crystal & symmetry & system & functional & remark & result \\
\hline
the reaction TiCpN* + H* → TiN* + CpH* on N/Ti-terminated TiN(100) & - & - & RPBE//rev-vdW-DF2 & this method puts whole depositions too far uphill & reaction energy (each species adsorbed separately) 1.98 eV \\
a free-standing (011) film of 8 cation layers cut from polar orthorhombic (Pca21) ZrO2 & - & polar axis c, with 2 × (OH⁻ added on the positive face and H⁺ added on the negative face) per 38 Å² cell & one-shot HSE06 on r2SCAN+rVV10 orbitals and geometries & not checked against measurements; sensitive to the arrangement of H; the k-mesh can miss a band edge & electron affinity (from the bulk band edge, polarization's positive face) 1.00 eV; electron affinity (from the bulk band edge, polarization's negative face) 0.44 eV \\
2H-tungsten diselenide & - & O at the Se position complexed with O at the Se position, 2H polytype, at the measured lattice, charge 0, atom: W with 2 O at 2.07 Å and 4 Se at 2.53 to 2.54 Å, 2.1 Å from the defect & PBEsol ΔSCF on r2SCAN geometries & such values missed their lab check, which had only other elements & core-level W 4f binding-energy shift (relative to the perfect crystal) 0.53 eV \\
self-trapped holes (a peroxide at charge +2) in amorphous InGaZnO4 & - & on atoms within a few Å of an O site at the top of the valence band, originally bonded to Ga at 1.79 Å, Zn at 1.90 Å, Zn at 2.05 Å & DD-PBE0 & a learned potential made the glass; not checked against measurements, and a related check on crystals missed; a single hole may be bound too weakly; one site in one model & effective correlation energy U -0.29 eV \\
Ru at the coincidence interface of Cu(111) with Ti(0001) & - & one solute atom per 0.66 nm², matched at 4:3 surface cells, rotated by 30°, Ti strained by -0.6% and -0.6% & r2SCAN & this method missed its lab check; an idealized interface, with no sites tried inside the Ti; the conductor would break within itself first & Rice-Wang change in the work of separation per solute atom (negative if embrittling) (solute on the Cu fracture surface) 1.33 eV; change in the work of separation per area (solute on the Cu fracture surface) 0.32 J/m² \\
peroxide defect formed by hole self-trapping (charge state +2) in a-In$_{2}$O$_{3}$ & - & on atoms within a few Å of an O site at the top of the valence band, originally bonded to In at 2.06 Å, In at 2.10 Å, In at 2.12 Å, Fermi level at the conduction band minimum, against the perfect film & r2SCAN & a learned potential made the glass; not checked against measurements, and a related check on crystals missed; one site in one model; includes a lasting rearrangement of the glass; the holes would rather be in the valence band & formation energy (charge +2) 1.81 eV \\
Ta,N-codoped t-Hf$_{0.5}$Zr$_{0.5}$O$_{2}$ (P42/nmc) with 3.12% Ta on the cation sublattice and 1.56% N on the anion sublattice & - & stress-free, one quasi-random Zr16Hf15TaO63N cell & r2SCAN+rVV10 & this method missed its lab check & energy relative to the polar Pca21 phase 53.1 meV per formula unit \\
Si at the (21-31) twin boundary in hcp Ru & - & substituting for Ru 1.4 Å from the boundary plane, one solute atom per 0.93 nm² & r2SCAN & this method missed its lab check & segregation energy from a substitutional site in bulk Ru (negative if bound) -0.79 eV \\
amorphous In-Ga oxide (In:Ga = 1:2) & - & O atom (bonded to 2 In and 1 Ga; 3.79 Å from the defect) at interstitial H (charge -1; as H on metal; nearest metals In at 1.8 Å, In at 2.0 Å, Ga at 2.8 Å, In at 3.0 Å and In at 3.6 Å) & r2SCAN & such values missed their lab check; a learned potential made the glass; usually not the lowest form at this charge; includes a lasting rearrangement of the glass & quadrupole coupling C_Q of ¹⁷O 5.30 MHz; field-gradient asymmetry η 0.40 \\
amorphous HfO2 with 6.7 OH per nm² & - & surface Hf atom (bonded to 6 O, and to O of the adsorbate; 3.1 Å below the adsorbate-free surface's top heavy atom; one of 2 alike) beside adsorbed atomic O, coverage 0.84 per nm² & r2SCAN ΔSCF on r2SCAN+rVV10 geometries & its lab check passed, but had no case like this; one small patch, and a learned potential made the glass; its calibration, in a metal, may not carry over; a bond of the surface opens; less sure for a transition metal in a compound & core-level Hf 4f7/2 binding energy (from the vacuum level of the adsorbate-free surface, calibrated to one measured line) 20.75 eV \\
precursor complex for gas-phase conversion of MoO$_{2}$Br$_{2}$ and Si(OSiH$_{3}$)$_{3}$ into MoO$_{2}$Br and SiBr(OSiH$_{3}$)$_{3}$ & - & doublet; second reactant: a molecular model of an E′ centre, which is a threefold Si with an unpaired electron; surface modeled: silica & PBE0-D3(BJ)//ωB97X-D3(BJ) & not checked against measurements & enthalpy at 298 K relative to the separated reactants -29.4 kJ/mol \\
B4C & Cm & S on C's site, on the 2a site with 6 B neighbours at a mean 1.74 Å & HSE06 & - & distance from the S atom to its nearest neighbour, B (charge +2) 1.84 Å; displacement of the S atom from the lattice site (charge +2) 0.09 Å; distance from the S atom to its nearest neighbour, B (charge 0) 1.79 Å; displacement of the S atom from the lattice site (charge 0) 0.63 Å; distance from the S atom to its nearest neighbour, B (charge -1) 1.78 Å; displacement of the S atom from the lattice site (charge -1) 0.75 Å \\
SiF$_{2}$CH$_{3}$* → SiFCH$_{3}$* + F* on the Si-terminated (10$\bar{1}$1) surface of hexagonal MoSi$_{2}$ & - & - & r2SCAN+rVV10//rev-vdW-DF2 & the same calculation in rev-vdW-DF2 missed its lab check; no saddle was found on the path; the top lies below the separated reactants or products & energy of the proposed path's top above the adsorbed reactant -0.01 eV \\
an extra Al atom in borophosphosilicate glass with three B and two P to 14 Si & - & Fermi level at mid-gap & HSE06 on r2SCAN geometries & not checked against measurements; the glass is a bond-switching model & most stable charge state 1 e \\
sinoite (disilicon dinitride oxide) & - & Ga at the Si position & DD-RSH-CAM & a lower state may be missing; this method missed its lab check on levels & zero phonon line (electron capture at charge 0) 6.25 eV; relaxation energy (electron capture at charge 0) 1.25 eV; mean phonon energy (electron capture at charge 0) 93 meV; lower bound on the Huang Rhys factor (electron capture at charge 0) 13.4; classical barrier to nonradiative capture (electron capture at charge 0) 4.98 eV; emission peak if radiative (electron capture at charge 0) 4.99 eV \\
4H-silicon carbide & - & Au at the C position, 4H polytype, hexagonal (h) C site, charge +1 & r2SCAN + T-matrix & not checked against measurements; the defect's scattering is probably a little low; a weak resonance can come from the cell's size & resonant phonon-scattering frequency 1.4 THz \\
gaseous ZrCl4(C2H4)⁺ & - & doublet, in loosely held pieces, cation of: tetrachloro(ethylene)zirconium & ωB97X-D3(BJ) & DFT may falsely share the charge between the ion's pieces & shortest Zr-Cl distance 2.278 Å; shortest Zr-C distance 3.932 Å \\
interstitial H at the coincidence interface of NiAl(110) with bcc Ta(110) & - & one solute atom per 0.70 nm², matched at 2:3 surface cells, rotated by 0°, Ta strained by 0.1% and 0.1% & RPBE & the same calculation in r2SCAN missed its lab check; an idealized interface, with no sites tried inside the Ta; the conductor would break within itself first & Rice-Wang change in the work of separation per solute atom (negative if embrittling) (solute on the Ta fracture surface) -0.74 eV \\
isolated neutral He–Na diatomic system & - & lowest electronic state found & scalar-relativistic r2SCAN & - & highest occupied orbital energy (0.25 Å apart) -3.71 eV; highest occupied orbital energy (0.3 Å apart) -3.58 eV; highest occupied orbital energy (0.35 Å apart) -3.48 eV; highest occupied orbital energy (0.4 Å apart) -3.41 eV; highest occupied orbital energy (0.45 Å apart) -3.34 eV; highest occupied orbital energy (0.5 Å apart) -3.26 eV \\
β-gallium(III) oxide & - & Li at the Ga position, on the Ga site with 4 O neighbours at a mean 1.84 Å, net spin 1 μB at charge -1 and 0 μB at charge -2, in a metastable form at charge -2 & HISS & the host also self-traps holes; such barriers missed their lab check, and real ones can be far lower & Marcus capture barrier (hole capture at charge -2) 0.15 eV \\
polar orthorhombic (Pca21) Hf0.5Zr0.5O2 with Gd on 6.25% of the cation sites and compensating vacancies on 1.56% of the O sites & - & (111) film at -1% biaxial strain, one quasi-random Hf15Zr15Gd2O63 cell, uniform polarization reversal with the polar and spacer layers swapping roles & HSE06 on r2SCAN+rVV10 geometries & 4f levels left out & computed band gap (at the transition state) 5.15 eV \\
OSG network (SiCOH) of composition Si$_{27}$C$_{18}$O$_{45}$H$_{54}$ with 1.5 silicon atoms per CH3 group & - & reaction Si-CH3 + HCl → Si-Cl + CH4 of one molecule with one Si-CH3 bond, at one 1.85 Å bond picked for a low product, with the attacked Si bonded to 3 O and 1 C, and the leaving C to 3 H and 1 Si at angles of 111°, 111° and 111° to the bond & transition-state theory on r2SCAN+rVV10 & not checked against measurements; the glass is a bond-switching model; no tunnelling or back reaction & log10 of the prefactor in s⁻¹ (including the zero-point term, 25 °C) 12.2; log10 of the rate constant in s⁻¹ (once the molecule is beside the bond, 400 °C) -2.6; log10 of the rate per bond in s⁻¹ (in equilibrium with the gas at 1 bar, 400 °C) -7.7; log10 of the prefactor in s⁻¹ (including the zero-point term, 400 °C) 12.3; log10 of the rate constant in s⁻¹ (once the molecule is beside the bond, 900 °C) 3.7; log10 of the rate per bond in s⁻¹ (in equilibrium with the gas at 1 bar, 900 °C) -1.9 \\
sulfur as an impurity at the Σ = 11 (332) symmetrical tilt boundary about [1$\bar{1}$0] in b.c.c. molybdenum & - & interstitial, 1.07 solute atoms per nm² & r2SCAN & - & shortest S-Mo distance 2.27 Å; Bader charge of the S solute -1.18 e; expansion normal to the boundary, relative to the clean one 0.11 Å \\
gas-phase dissociative electron attachment e⁻ + ZnH(iPr) → Zn(iPr)⁻ + H & - & - & ωB97M-V//ωB97X-D3(BJ) & not checked against measurements & thermochemical threshold energy at 0 K 2.47 eV \\